Compound, Case, Theory, Remark, Result
a regular Zn-O bond near the interface of amorphous Al2O3 on amorphous InGa3Zn2O8, "1.6 Å into the amorphous InGa3Zn2O8 from interface 1, total charge 0, reaction: Zn-O + H2 → Zn-H + H-O", r2SCAN + transition-state theory with a kT/h prefactor, one path at one site in one model; not checked against measurements, "lg(k_f/s⁻¹), ZPE-corrected, at 125 °C 7.7; lg(k_f/s⁻¹), ZPE-corrected, at 400 °C 10.1"
oxygen vacancy near the a-HfO2/a-InGa3Zn2O8 interface, "0.7 Å into the amorphous InGa3Zn2O8 from interface 2, total charge +2, reaction: H in the O vacancy + H on a nearby anion → the vacancy + H2", r2SCAN + transition-state theory with a kT/h prefactor, one path at one site in one model; the reactants have a lower arrangement; the start differs between HSE06 and r2SCAN; not checked against measurements, "lg(k_f/s⁻¹), ZPE-corrected, at 125 °C 9.7; lg(k_f/s⁻¹), ZPE-corrected, at 400 °C 11.2"
host Ga-O bond close to the interface of an amorphous Al2O3 film on amorphous In3GaZn2O8, "0.4 Å into the amorphous Al2O3 from interface 1, total charge 0, reaction: Ga-O + HF → Ga-F + H-O", r2SCAN + transition-state theory with a kT/h prefactor, one path at one site in one model; not checked against measurements, "lg(k_f/s⁻¹), ZPE-corrected, at 125 °C 9.9; lg(k_f/s⁻¹), ZPE-corrected, at 400 °C 11.4"
regular C–C bond in the near-interface region of SiO2-covered 4H-SiC polar surfaces (structural model 4), "1.1 Å into the 4H-SiC from interface 1, the Si face, (0001), of 4H-SiC against SiO2, total charge 0, reaction: C-C + H2O → C-OH + H-C", r2SCAN + transition-state theory with a kT/h prefactor, one path at one site in one model; not checked against measurements, "lg(k_f/s⁻¹), ZPE-corrected, at 125 °C -29.0; lg(k_f/s⁻¹), ZPE-corrected, at 400 °C -11.6; log10 of the reverse-reaction rate per second with zero-point vibrational energy correction, 125 °C -8.3; log10 of the reverse-reaction rate per second with zero-point vibrational energy correction, 400 °C 0.6"
Si DB backed by three Si atoms near the Si(001)/Si2N2O interface, "1.0 Å into the Si from interface 2, total charge 0, reaction: Si-H + HF → Si-F + H2", RPBE + transition-state theory with a kT/h prefactor, one path at one site in one model; the bonds that change differ from those named; not checked against measurements, "lg(k_f/s⁻¹), ZPE-corrected, at 125 °C -4.0; lg(k_f/s⁻¹), ZPE-corrected, at 400 °C 3.2; log10 of the reverse-reaction rate per second with zero-point vibrational energy correction, 125 °C -11.5; log10 of the reverse-reaction rate per second with zero-point vibrational energy correction, 400 °C -1.3"
O₂Si-back-bonded Si dangling bond near the SiO2/Si(001) interface of model 2, "0.9 Å into the amorphous SiO2 from interface 1, total charge 0, reaction: Si-H + HCl → Si-Cl + H2", r2SCAN + transition-state theory with a kT/h prefactor, one path at one site in one model; not checked against measurements, "lg(k_f/s⁻¹), ZPE-corrected, at 125 °C -4.4; lg(k_f/s⁻¹), ZPE-corrected, at 400 °C 2.9; log10 of the reverse-reaction rate per second with zero-point vibrational energy correction, 125 °C -3.9; log10 of the reverse-reaction rate per second with zero-point vibrational energy correction, 400 °C 3.2"
oxygen vacancy near the interface between a HfO2/SiO2 stack and Si0.75Ge0.25(001) strained to the silicon lattice, "0.7 Å into the amorphous SiO2 from interface 1, the upper (001) face of Si0.75Ge0.25 against SiO2, total charge +1, reaction: among the atoms of Si-H-Si, a step that breaks Si-H and forms Si-Si and O-H", r2SCAN + transition-state theory with a kT/h prefactor, one path at one site in one model; a more direct path may be much lower; not checked against measurements, "lg(k_f/s⁻¹), ZPE-corrected, at 125 °C -15.6; lg(k_f/s⁻¹), ZPE-corrected, at 400 °C -3.7"
regular O atom near the interface of amorphous Al2O3 on bixbyite In2O3(001), "3.1 Å into the amorphous Al2O3 from interface 2, total charge +1, reaction: O-H → H on another O, sought towards the channel's middle", r2SCAN + transition-state theory with a kT/h prefactor, one path at one site in one model; may include a change elsewhere in the stack; an end point may not be fully relaxed; not checked against measurements, "lg(k_f/s⁻¹), ZPE-corrected, at 125 °C 8.2; lg(k_f/s⁻¹), ZPE-corrected, at 400 °C 10.4"
oxygen vacancy near the a-HfO2/a-InGaZn4O7 interface, "1.8 Å into the amorphous InGaZn4O7 from interface 1, total charge +2, reaction: H in the O vacancy + H on a nearby anion → the vacancy + H2", HISS + transition-state theory with a kT/h prefactor, one path at one site in one model; the reactants have a lower arrangement; not checked against measurements, "lg(k_f/s⁻¹), ZPE-corrected, at 125 °C -0.6; lg(k_f/s⁻¹), ZPE-corrected, at 400 °C 5.2"
oxygen vacancy near the a-HfO2/a-SiO2 interface, "1.2 Å into the amorphous HfO2 from interface 1, total charge +2, reaction: H in the O vacancy + H on a nearby anion → the vacancy + H2", HISS + transition-state theory with a kT/h prefactor, one path at one site in one model; an end point may not be fully relaxed; may include a change elsewhere in the stack; the reactants have a lower arrangement; not checked against measurements, "lg(k_f/s⁻¹), ZPE-corrected, at 125 °C 3.6; lg(k_f/s⁻¹), ZPE-corrected, at 400 °C 7.6"
a Si dangling bond (backed by three O) near the interface of SiO2 on Si0.75Ge0.25(001) strained to Si, "3.6 Å into the amorphous SiO2 from interface 2, total charge 0, reaction: Si-H + H2O → Si-OH + H2", RPBE + transition-state theory with a kT/h prefactor, one path at one site in one model; not checked against measurements, "lg(k_f/s⁻¹), ZPE-corrected, at 125 °C -3.0; lg(k_f/s⁻¹), ZPE-corrected, at 400 °C 3.7"
Si DB with Si_2O backbonding near the interface of HfO2/SiO2/Si(001), "0.6 Å into the Si from interface 1, the upper (001) face of Si against SiO2, total charge 0, reaction: Si• + H2S → Si-SH + H", LC-ωPBE + transition-state theory with a kT/h prefactor, "one path at one site in one model; the released atom ends up bonded, not free; more than one step, with one saddle converged; not checked against measurements", "lg(k_f/s⁻¹), ZPE-corrected, at 125 °C 7.8; lg(k_f/s⁻¹), ZPE-corrected, at 400 °C 10.1; log10 of the reverse-reaction rate per second with zero-point vibrational energy correction, 125 °C -6.2; log10 of the reverse-reaction rate per second with zero-point vibrational energy correction, 400 °C 1.9"